Crystal	Space group	Case	Theory	Workfunction [eV]
TiSc₂B₆	P6/mmm	(101̄0) facet, film thickness 9.3 Å	PBEsol	3.68